At the BEEF-vdW on rev-vdW-DF2 geometries level, an ordered monolayer of the thiol C18H38S (R-SH → RS* + ½ H2, R = octadecyl) on adsorbate-free Co(0001) surface (3.81 molecules per nm², 1 per cell) (remark: not checked against measurements; uncertain by about 0.2 μB) shows a m_spin(coated FM slab) − m_spin(uncoated FM slab) of -0.4 μB per molecule.
According to optB88-vdW on rev-vdW-DF2 geometries, an ordered monolayer of the phosphonic acid C12H27O3P (R-PO(OH)2 → RPO3* + H2, R = dodecyl) on bare Ni(111) (3.85 molecules per nm², 1 per cell) (remark: not checked against measurements; uncertain by about 0.2 μB) has a m_spin(coated FM slab) − m_spin(uncoated FM slab) of 0.6 μB per molecule.